Simulation summary

1. orthorhombic Ba2Si3 [Cmcm]: HSE12s computed bandgap energy 0.00 eV
2. trigonal Sn3Ag5Au3Pd [P3m1], Cu substituting for Pd (CuPd), 1-in-4 replacement: HSE electronic density of states near the Fermi level (within about 0.4 eV) 0.294 states/eV per atom
3. K3AuSn4 [Pmmn], Sb substituting for Sn (site 2 of 2), 1 in 16: r²SCAN energy of substitution 0.03 eV
4. GeO [Pmn21], sheet, 2 layers: HISS ionization potential (IP) 6.02 eV
5. monoclinic BiMnCuSe3 [P2_1/m]: r²SCAN (remark: not the ground state; doubtful: the gap is so narrow that the bands may be inverted) m_e* 0.39 mₑ
6. rhombohedral LiSbF6 [R-3], (10-10) surface, film 4.5 angstroms in thickness: HISS+SOC computed bandgap energy 2.73 eV
7. rhombohedral CaGe2As2 [R-3m]: r2SCAN+rVV10 formation enthalpy -0.49 eV atom⁻¹
8. Rh8Al [I4/mmm], (110) surface, 17.0 Å film: r²SCAN surface formation energy 2.37 J m⁻²
9. tetragonal ordered Cs0.25Rb0.25K0.5NaSe [I4mm]: optB88-vdW hole effective mass (harmonic mean over directions) 1.229 mₑ, energy of mixing ΔE_mix (reference states: RbKNa2Se2 and CsKNa2Se2, both in space group P4mm) 1.083 meV/atom
10. rhombohedral HgSnS2 [R-3m], (11-20) surface, film 5.4 angstroms in thickness: HSE ionization potential (IP) 5.61 eV
11. orthorhombic ZnPt3La4 [Pmm2], Hg substituting for Zn (HgZn), 1-in-4 replacement: HSE electronic density of states near the Fermi level (within about 0.4 eV) 0.639 states/eV per atom
12. tetragonal Al3LaSi [I4mm], neutral Al vacancy (VAl) (4-fold site), 25-atom supercell, referenced to the pure elements: GGA-PBEsol ΔE_f 0.67 eV
13. Ba2SiO2S2 [P21/m], As substituting for S (5-fold site), 1 in 8: PBEsol+SOC total spin moment per cell 0.937 μ_B, largest atomic spin magnetic moment 0.301 μ_B, largest single-atom μ_orb (magnitude) 0.002 μ_B
14. tetragonal NiLaSiN [P4/nmm]: r²SCAN formation enthalpy -1.20 eV atom⁻¹
15. tetragonal Cu2Pt3W [P4/mmm], (110) surface, film 3.9 angstroms in thickness: MS-PBEl (remark: doubtful: it includes the strain energy of another functional's geometry) surface formation energy 2.32 J m⁻²
16. hexagonal Zn3La4Si5 [P-6m2], Ag substituting for Zn (AgZn) (site 1 of 2), 1-in-9 replacement: optB88-vdW electronic density of states near the Fermi level (within about 0.4 eV) 0.453 states/eV per atom
17. monoclinic NbRb2F2Br4 [C2/m]: GGA-PBEsol formation enthalpy -1.99 eV atom⁻¹
18. langasite-type Fe3Sr3Si2SbO14, Zn substituting for Fe (ZnFe), 1-in-6 replacement: r2SCAN+rVV10 (remark: not the ground state) total spin moment per cell 24 μ_B, largest atomic spin magnetic moment 3.902 μ_B
19. tetragonal Pd3RhCa4 [P4/mmm], neutral Pd vacancy (VPd) (site 3 of 3), 32-atom supercell, referenced to the pure elements: PET-OMat-S (machine-learned potential) ΔE_f 0.81 eV
20. rhombohedral Nb5C4N [R-3m]: HSE electronic density of states near the Fermi level (within about 0.4 eV) 0.317 states/eV per atom
21. MgHf2C [R3m], Cl substituting for C, 1 in 7: GGA-PBEsol electronic density of states near the Fermi level (within about 0.4 eV) 0.616 states/eV per atom
22. rhombohedral W4Ti4C5 [R3m], Hf substituting for Ti (HfTi) (3-fold site), 1-in-8 replacement: DFT-LDA electronic density of states near the Fermi level (within about 0.4 eV) 0.470 states/eV per atom
23. monoclinic ordered In0.6Ga0.4P0.2As0.8 [Cm], neutral Ga on the As site (GaAs) (site 4 of 4), 30-atom supercell, referenced to the pure elements: GGA-PBEsol (remark: doubtful) ΔE_f 1.75 eV
24. Pd4BiAs3 [Imm2], (010) surface, 12.0 Å film: r²SCAN electronic density of states near the Fermi level (within about 0.2 eV) 0.511 states/eV per atom
25. PdAu3In2 [C2/m], (100) surface, 11.9 Å film: HSE (remark: doubtful: it includes the strain energy of another functional's geometry) surface formation energy 0.98 J m⁻²
26. BaSr2O3 [Immm], (100) surface, 3.7 Å film: r2SCAN+D4 conduction band minimum below the vacuum level 0.92 eV
27. trigonal Mo3TiSe2Te6 [P3m1]: rVV10 electronic density of states near the Fermi level (within about 0.4 eV) 0.313 states/eV per atom
28. monoclinic RhNb [P2/m], Hf substituting for Nb (HfNb) (site 1 of 2), 1-in-12 replacement: BEEF-vdW (remark: doubtful: it includes the strain energy of another functional's geometry) energy of substitution -0.69 eV
29. rhombohedral ordered Sn0.2Ge0.8Se0.8Te0.2 [R3m]: HSE formation enthalpy -0.18 eV atom⁻¹
30. L21 GaMnCo2, Ru substituting for Ga (RuGa), 1-in-8 replacement: N12 (remark: doubtful: it includes the strain energy of another functional's geometry) energy of substitution 2.32 eV
31. tetragonal Ga3Ag4MgSr2 [P-4m2], neutral Mg on the Ga site (MgGa) (5-fold site), supercell of 30 atoms: HSE electronic density of states near the Fermi level (within about 0.4 eV) 0.423 states/eV per atom
32. MoWNb, thin film exposing the (110) face, approximately 8 Å in thickness, {10-10}-oriented with respect to the parent hexagonal axes: GGA-PBEsol unit-cell parameter a 5.269 Å, unit-cell parameter b 5.280 Å, average nearest-neighbour interatomic distance 2.607 Å, thickness d from the bottommost to the topmost atom 6.322 Å